{"compound": "trigonal ScGe₂SbTe₅", "space_group": "P3m1", "method": "LDA", "computed maximum bandgap in the neighbourhood of the Fermi energy [eV]": 0.426, "computed electronic gap between occupied and empty levels [eV]": 0.426}
{"compound": "cubic CdZnAl₄O₈", "space_group": "F4̄3m", "method": "MACE-MPA-0 (machine-learned potential)", "ΔHf [eV atom⁻¹]": -2.67}
{"compound": "tetragonal Al₄P₂AsSb", "space_group": "P4̄2m", "method": "PBE+D3(BJ)", "computed maximum bandgap in the neighbourhood of the Fermi energy [eV]": 0.579, "computed electronic gap between occupied and empty levels [eV]": 0.579}
{"compound": "D022-TiGa₃", "system": "(1 0 0) facet, 7.6 Å thick film", "method": "r2SCAN", "electron work function [eV]": 4.45}
{"compound": "pseudobrookite-type magnesium dititanate", "system": "(0 0 1) facet, 10.0 Å thick film", "method": "PBEsol+U", "ionisation energy [eV]": 5.81}
{"compound": "alpha-cristobalite silica", "system": "(0 0 1) facet, 8.8 Å thick film", "method": "PBE", "ionisation energy [eV]": 8.07, "experiment": "SiO2 (amorphous): ionisation energy = 9.4 eV"}
{"compound": "tetragonal ordered Si₀.₅Ge₀.₅C", "space_group": "P4̄m2", "system": "(1 0 0) facet, H-terminated 11.0 Å slab", "method": "PET-OMAD-S (machine-learned potential)", "surface formation energy with respect to the bulk and H₂ molecules [J m-2]": -0.239}
{"compound": "Y₂Te₂S", "system": "neutral sulfur-on-tellurium antisite (S_Te) in a sheet, 35-atom supercell, referenced to the pure elements", "method": "SevenNet-l3i5 (machine-learned potential)", "defect formation energy [eV]": -1.16}
{"compound": "Ti4MoN5", "space_group": "C2/m", "system": "neutral Ti vacancy (site 1 of 2), 30-atom cell", "method": "LDA", "electronic density of states near the Fermi level (within about 0.4 eV) [states/eV per atom]": 0.348}
{"compound": "rhombohedral NaSbSSe", "space_group": "R3m", "system": "(112̄0) facet, 6.1 Å thick film", "method": "HSE06@PBE", "computed electronic band gap [eV]": 1.31}
{"compound": "LaB5C", "space_group": "P4mm", "system": "neutral La vacancy, 56-atom cell", "method": "r2SCAN", "electronic density of states near the Fermi level (within about 0.4 eV) [states/eV per atom]": 0.183}
{"compound": "monoclinic ordered Sn₀.₃Ge₀.₃Si₀.₄", "space_group": "Cm", "system": "neutral vacant germanium site (Va_Ge) (next to 1 Ge and 3 Sn), simulation box of 30 atoms", "method": "PBE", "mean outward displacement of first-shell atoms from the defect site [Å]": -0.422, "displacement d_max of the most displaced host atom [Å]": 0.536}
{"compound": "hexagonal Li₂Pt", "space_group": "P6/mmm", "system": "(112̄0) facet, 10.4 Å thick film", "method": "r2SCAN", "electronic density of states near the Fermi level (within about 0.2 eV) [states/eV per atom]": 0.229}
{"compound": "orthorhombic VCrAs₂", "space_group": "Pmc2₁", "system": "(0 1 0) facet, 6.2 Å thick film", "method": "r2SCAN", "electronic density of states near the Fermi level (within about 0.2 eV) [states/eV per atom]": 0.811}
{"compound": "rhombohedral Cs₄HgCdTe₂", "space_group": "R3̄m", "system": "neutral vacant tellurium site (Va_Te), -2% equibiaxial strain in (0001) ∥ cubic {111}, supercell size: 32 atoms", "method": "HSE06", "computed maximum bandgap in the neighbourhood of the Fermi energy [eV]": 1.651, "computed electronic gap between occupied and empty levels [eV]": 0.394}
{"compound": "rhombohedral HfNbCN", "space_group": "R3m", "method": "PBE", "V/N [Å^3/atom]": 11.6}